r2SCAN predicts that InAl₃PSb₃ (Pmm2) has an average electron effective mass of 0.15 m₀. PBEsol predicts that Cd4Ga6O12S (I-43m) has an average electron effective mass of 0.24 m₀.